DFT results

Ag4NiAu [P4/mmm], on the lattice of Rh4NiAu by LDA → average DOS within approximately ±0.2 eV of the Fermi level 0.370 states/eV per atom
Nb2PbC [P63/mmc] by vdW-DF2 → average DOS within approximately ±0.2 eV of the Fermi level 0.469 states/eV per atom
AlCuIr<sub>2</sub> [Fm-3m] by PBEsol → average DOS within approximately ±0.2 eV of the Fermi level 0.962 states/eV per atom, average v<sub>F</sub> 3.763 10⁵ m/s
AuNiTe<sub>2</sub> [R-3m] by r2SCAN+rVV10 → average DOS within approximately ±0.2 eV of the Fermi level 0.583 states/eV per atom, average v<sub>F</sub> 7.029 10⁵ m/s
NiSbSn [R-3m] by PBEsol → average DOS within approximately ±0.2 eV of the Fermi level 0.522 states/eV per atom, VRH shear modulus G 17.45 GPa, Young's modulus (Voigt–Reuss–Hill average) 49.35 GPa, elastic stiffness c11 118.6 GPa, elastic stiffness c12 79.56 GPa, elastic stiffness c13 90.83 GPa
Ta2CN [Cmc21] by MS2 → average DOS within approximately ±0.2 eV of the Fermi level 0.504 states/eV per atom
Y2RuZn [P4/mmm] by WC → average DOS within approximately ±0.2 eV of the Fermi level 0.694 states/eV per atom
C<sub>2</sub>Hf<sub>2</sub>NNb [I4mm] by r2SCAN → average DOS within approximately ±0.2 eV of the Fermi level 0.273 states/eV per atom, ħω_p (directional average) 5.886 eV, intraband plasma frequency ω<sub>p</sub> (E ∥ ab) 6.652 eV, ħω_p,c 3.927 eV, direction-averaged ρλ 11.02 10⁻¹⁶ Ω m², in-plane ρ<sub>0</sub> × λ (⊥ c) 8.999 10⁻¹⁶ Ω m²